Formula	Symmetry	Functional	Volume per atom [Å³ per atom]
tetragonal HfZrSn2S8	#119	DFT-HSE06	23.5